Calculated properties

crystal, system, theory, remark, result
amorphous Ga-Zn-O with Ga:Zn = 1:2, "O atom (bonded to 2 Ga and 1 Zn; to 2 Ga and 2 Zn without the defect; 2.93 Å from the defect) at interstitial H (charge -1; as H on metal; nearest metals Zn at 1.6 Å, Zn at 1.7 Å, Ga at 2.7 Å, Zn at 3.0 Å and Ga at 3.5 Å)", r2SCAN meta-GGA, such values missed their lab check; a learned potential made the glass; usually not the lowest form at this charge; includes a lasting rearrangement of the glass, ¹⁷O quadrupolar coupling constant C_Q 3.76 MHz; electric-field-gradient (EFG) asymmetry η 0.84
amorphous Ga-Zn-O with Ga:Zn = 2:1, "O atom (bonded to 3 Ga at 1.84 to 1.94 Å), defect-free, quenched sample 8", LAK on r2SCAN geometries, such values missed their lab check; a learned potential made the glass, ¹⁷O quadrupolar coupling constant C_Q 4.89 MHz
amorphous 1:3:6 indium-gallium-zinc oxide, "O atom (bonded to 1 In, 1 Ga and 1 Zn; to 2 In, 1 Ga and 1 Zn without the defect; 1.78 Å from the defect) at interstitial H (charge -1; as a hydroxyl; nearest metals Zn at 2.5 Å, Zn at 2.6 Å, In at 2.7 Å, In at 2.8 Å and In at 3.1 Å)", HSE06 on r2SCAN geometries, "such values missed their lab check; a learned potential made the glass; metals trap two of the electrons, and in HSE06 such forms are almost never as stable as charge +1", ¹⁷O quadrupolar coupling constant C_Q 3.99 MHz
amorphous In-Zn-O with In:Zn = 5:1, "O atom (bonded to 3 In and 1 Zn at 1.98 to 2.35 Å), defect-free, quenched sample 5", LAK on r2SCAN geometries, such values missed their lab check; a learned potential made the glass, ¹⁷O quadrupolar coupling constant C_Q -2.66 MHz
amorphous Ga-Zn-O with Ga:Zn = 1:5, "O atom (bonded to 4 Zn; 2.83 Å from the defect) at an O vacancy (charge +2; the missing O was bonded to 4 Zn; nearest metals Zn at 2.1 Å, Zn at 2.4 Å, Zn at 2.5 Å, Zn at 2.5 Å and Zn at 3.0 Å)", HSE06 on r2SCAN geometries, such values missed their lab check; a learned potential made the glass, ¹⁷O quadrupolar coupling constant C_Q 1.72 MHz
amorphous 2:3:1 indium-gallium-zinc oxide, "O atom (bonded to 2 Ga and 1 Zn; 3.81 Å from the defect) at interstitial H (charge +1; as a hydroxyl; nearest metals Ga at 2.6 Å, Ga at 2.6 Å, In at 2.7 Å, Zn at 2.8 Å and Ga at 2.8 Å)", r2SCAN meta-GGA, such values missed their lab check; a learned potential made the glass; includes a lasting rearrangement of the glass, ¹⁷O quadrupolar coupling constant C_Q 4.75 MHz; electric-field-gradient (EFG) asymmetry η 0.40
amorphous In-Zn-O with In:Zn = 1:2, "O atom (bonded to 2 In and 1 Zn; to 2 In and 2 Zn without the defect; 2.74 Å from the defect) at an O vacancy with one H 2.6 Å away (charge -1; as H on metal; the missing O was bonded to 2 In and 1 Zn; the metals nearest to the vacant site are Zn at 1.7 Å, In at 1.7 Å, In at 1.9 Å, In at 3.2 Å and Zn at 3.7 Å)", r2SCAN meta-GGA, "such values missed their lab check; a learned potential made the glass; metals trap two of the electrons, and in HSE06 such forms are almost never as stable as charge +1", ¹⁷O quadrupolar coupling constant C_Q 4.73 MHz; electric-field-gradient (EFG) asymmetry η 0.87
am-InGaZnO₄, "O atom (bonded to 3 In; 2.84 Å from the defect) at interstitial H (charge -1; as H on metal; nearest metals In at 1.8 Å, In at 2.2 Å, Zn at 2.4 Å, Ga at 3.1 Å and Ga at 3.3 Å)", LAK on r2SCAN geometries, such values missed their lab check; a learned potential made the glass; usually not the lowest form at this charge; includes a lasting rearrangement of the glass, ¹⁷O quadrupolar coupling constant C_Q 3.75 MHz
amorphous In-Ga-O with In:Ga = 3:1, "O atom (bonded to 3 In and 1 Ga at 1.94 to 2.38 Å), defect-free, quenched sample 5", r2SCAN with semicore states, such values missed their lab check; a learned potential made the glass, ¹⁷O quadrupolar coupling constant C_Q -1.99 MHz
amorphous In-Ga-Zn oxide (In:Ga:Zn = 4:1:1), "O atom (bonded to 2 In and 1 Ga at 1.87 to 2.10 Å), defect-free, quenched sample 6", LAK on r2SCAN geometries, such values missed their lab check; a learned potential made the glass, ¹⁷O quadrupolar coupling constant C_Q 4.23 MHz
amorphous 5:1:6 indium-gallium-zinc oxide, "O atom (bonded to 2 In and 2 Zn; 3.47 Å from the defect) at an O vacancy holding one H (charge +1; as H on metal; the missing O was bonded to 2 In and 1 Ga; nearest metals Ga at 1.8 Å, In at 2.5 Å, In at 2.5 Å, Zn at 3.2 Å and In at 3.6 Å)", LAK on r2SCAN geometries, such values missed their lab check; a learned potential made the glass, ¹⁷O quadrupolar coupling constant C_Q 4.12 MHz
amorphous In-Ga oxide (In:Ga = 2:1), "O atom (bonded to 2 In and 1 Ga; 3.66 Å from the defect) at an O vacancy (charge +2; the missing O was bonded to 3 In and 1 Ga; nearest metals Ga at 1.8 Å, In at 2.1 Å, In at 2.1 Å, In at 2.6 Å and Ga at 3.8 Å)", r2SCAN meta-GGA, such values missed their lab check; a learned potential made the glass; includes a lasting rearrangement of the glass, ¹⁷O quadrupolar coupling constant C_Q 5.51 MHz; electric-field-gradient (EFG) asymmetry η 0.53
amorphous 1:1:2 indium-gallium-zinc oxide, "O atom (bonded to 2 In, 1 Ga and 1 Zn; 3.57 Å from the defect) at interstitial H (charge -1; as H on metal; nearest metals Ga at 1.7 Å, Zn at 2.2 Å, In at 2.2 Å, Zn at 2.8 Å and In at 3.1 Å)", r2SCAN meta-GGA, such values missed their lab check; a learned potential made the glass; usually not the lowest form at this charge, ¹⁷O quadrupolar coupling constant C_Q 3.44 MHz; electric-field-gradient (EFG) asymmetry η 0.35
amorphous In-Zn-O with In:Zn = 2:1, "O atom (bonded to 2 In and 1 Zn at 2.01 to 2.10 Å), defect-free, quenched sample 8", r2SCAN with semicore states, such values missed their lab check; a learned potential made the glass, ¹⁷O quadrupolar coupling constant C_Q 5.49 MHz
amorphous In-Ga-Zn oxide (In:Ga:Zn = 1:4:1), "O atom (bonded to 3 Ga; 3.50 Å from the defect) at interstitial H (charge +1; as a hydroxyl; nearest metals Zn at 2.5 Å, Ga at 2.5 Å, Ga at 2.6 Å, Zn at 2.6 Å and Ga at 2.7 Å)", HSE06 on r2SCAN geometries, "such values missed their lab check; a learned potential made the glass; the sign means little, as η is near 1", ¹⁷O quadrupolar coupling constant C_Q 5.88 MHz
amorphous 2:1:3 indium-gallium-zinc oxide, "O atom (bonded to 2 Ga and 2 Zn at 1.90 to 2.03 Å), defect-free, quenched sample 7", LAK on r2SCAN geometries, such values missed their lab check; a learned potential made the glass, ¹⁷O quadrupolar coupling constant C_Q -1.08 MHz
amorphous In-Zn-O with In:Zn = 1:1, "O atom (bonded to 3 In; 3.16 Å from the defect) at interstitial H (charge -1; as a hydroxyl; nearest metals Zn at 2.5 Å, Zn at 2.5 Å, In at 2.6 Å, In at 2.9 Å and In at 3.1 Å)", r2SCAN meta-GGA, "such values missed their lab check; a learned potential made the glass; it may ionize in a larger cell; metals trap two of the electrons, and in HSE06 such forms are almost never as stable as charge +1; includes a lasting rearrangement of the glass", ¹⁷O quadrupolar coupling constant C_Q 4.60 MHz; electric-field-gradient (EFG) asymmetry η 0.55
amorphous In-Ga-O with In:Ga = 1:1, "O atom (bonded to 2 In and 1 Ga at 1.89 to 2.13 Å), defect-free, quenched sample 8", LAK on r2SCAN geometries, such values missed their lab check; a learned potential made the glass, ¹⁷O quadrupolar coupling constant C_Q 3.04 MHz
amorphous In-Zn-O with In:Zn = 1:5, "O atom (bonded to 1 In and 3 Zn; 3.13 Å from the defect) at an O vacancy (charge 0; the missing O was bonded to 1 In and 3 Zn; nearest metals Zn at 1.5 Å, Zn at 2.0 Å, Zn at 2.4 Å, In at 2.5 Å and Zn at 3.1 Å)", LAK on r2SCAN geometries, such values missed their lab check; a learned potential made the glass, ¹⁷O quadrupolar coupling constant C_Q 1.88 MHz
amorphous In-Ga-O with In:Ga = 1:2, "O atom (bonded to 1 In and 2 Ga at 1.85 to 2.09 Å), defect-free, quenched sample 7", r2SCAN with semicore states, such values missed their lab check; a learned potential made the glass, ¹⁷O quadrupolar coupling constant C_Q 6.14 MHz
am-Ga₂O₃, "O atom (bonded to 3 Ga; 3.91 Å from the defect) at interstitial H (charge -1; as a hydroxyl; nearest metals Ga at 2.4 Å, Ga at 2.6 Å, Ga at 3.0 Å, Ga at 3.4 Å and Ga at 3.4 Å)", r2SCAN meta-GGA, such values missed their lab check; a learned potential made the glass; metals trap two of the electrons; includes a lasting rearrangement of the glass, ¹⁷O quadrupolar coupling constant C_Q 5.31 MHz; electric-field-gradient (EFG) asymmetry η 0.14
amorphous 2:1:2 indium-gallium-zinc oxide, "O atom (bonded to 3 In and 1 Ga; 3.80 Å from the defect) at an O vacancy (charge 0; the missing O was bonded to 2 In and 1 Ga; nearest metals In at 1.5 Å, In at 2.0 Å, Ga at 2.1 Å, Ga at 3.2 Å and Zn at 3.4 Å)", r2SCAN meta-GGA, such values missed their lab check; a learned potential made the glass, ¹⁷O quadrupolar coupling constant C_Q 1.44 MHz; electric-field-gradient (EFG) asymmetry η 0.23
amorphous In2O3, "O atom (bonded to 4 In at 2.10 to 2.54 Å), defect-free, quenched sample 5", LAK on r2SCAN geometries, such values missed their lab check; a learned potential made the glass, ¹⁷O quadrupolar coupling constant C_Q 3.14 MHz
amorphous 2:1:1 indium-gallium-zinc oxide, "O atom (bonded to 3 In and 1 Ga; 2.89 Å from the defect) at interstitial H (charge -1; as a hydroxyl; nearest metals Ga at 2.2 Å, Zn at 2.3 Å, In at 2.4 Å, In at 3.0 Å and In at 3.0 Å)", r2SCAN meta-GGA, "such values missed their lab check; a learned potential made the glass; it may ionize in a larger cell; metals trap two of the electrons, and in HSE06 such forms are almost never as stable as charge +1", ¹⁷O quadrupolar coupling constant C_Q -1.97 MHz; electric-field-gradient (EFG) asymmetry η 0.62
amorphous 10:1:1 indium-gallium-zinc oxide, "O atom (bonded to 2 In and 1 Ga; 3.19 Å from the defect) at interstitial H (charge +1; as a hydroxyl; nearest metals In at 2.8 Å, Zn at 2.8 Å, In at 2.9 Å, Ga at 3.4 Å and In at 3.7 Å)", HSE06 on r2SCAN geometries, such values missed their lab check; a learned potential made the glass; includes a lasting rearrangement of the glass, ¹⁷O quadrupolar coupling constant C_Q 4.93 MHz
amorphous 1:2:1 indium-gallium-zinc oxide, "O atom (bonded to 1 In, 1 Ga and 2 Zn; 2.76 Å from the defect) at an O vacancy holding one H (charge +1; as H on metal; the missing O was bonded to 2 In and 1 Ga; nearest metals Ga at 1.9 Å, In at 2.3 Å, In at 2.3 Å, Zn at 3.0 Å and In at 3.7 Å)", HSE06 on r2SCAN geometries, such values missed their lab check; a learned potential made the glass, ¹⁷O quadrupolar coupling constant C_Q 3.86 MHz
amorphous Ga-Zn-O with Ga:Zn = 5:1, "O atom (bonded to 1 Ga and 2 Zn at 1.83 to 1.94 Å), defect-free, quenched sample 5", r2SCAN with semicore states, such values missed their lab check; a learned potential made the glass, ¹⁷O quadrupolar coupling constant C_Q 4.60 MHz
amorphous In-Ga oxide (In:Ga = 1:5), "O atom (bonded to 1 In and 2 Ga at 1.79 to 2.16 Å), defect-free, quenched sample 4", r2SCAN with semicore states, such values missed their lab check; a learned potential made the glass, ¹⁷O quadrupolar coupling constant C_Q 5.12 MHz
amorphous Ga-Zn-O with Ga:Zn = 1:1, "O atom (bonded to 1 Ga and 2 Zn; 3.37 Å from the defect) at an O vacancy holding one H (charge +1; as H on metal; the missing O was bonded to 2 Ga and 1 Zn; nearest metals Ga at 1.8 Å, Zn at 2.0 Å, Ga at 2.8 Å, Ga at 3.5 Å and Ga at 3.6 Å)", r2SCAN meta-GGA, such values missed their lab check; a learned potential made the glass, ¹⁷O quadrupolar coupling constant C_Q -4.84 MHz; electric-field-gradient (EFG) asymmetry η 0.29
amorphous 3:1:1 indium-gallium-zinc oxide, "O atom (bonded to 3 In and 1 Zn at 1.89 to 2.32 Å), defect-free, quenched sample 6", r2SCAN with semicore states, such values missed their lab check; a learned potential made the glass, ¹⁷O quadrupolar coupling constant C_Q 1.77 MHz